Simulation summary

Within HISS, interstitial H near the interface of amorphous Al2O3 on amorphous InGaZnO4 (5.2 Å into the amorphous Al2O3 from interface 2, bonded to 1 O at charge +1, bonded to 1 Al at charge -1) (remark: one site in one model; one charge is only metastable; the same calculation in HSE06 missed its lab check) is found to have an Et − Ev (+1/0), a-InGaZnO₄ of 6.23 eV and an Et − Ev (+1/-1), a-InGaZnO₄ of 4.34 eV.